With DFT-LDA, we obtain for a two-dimensional structure of SSeZr (+2% equibiaxial in-plane strain) (remark: without LO-TO splitting) a maximum zone-center phonon frequency (no LO-TO splitting) of 312 cm^-1.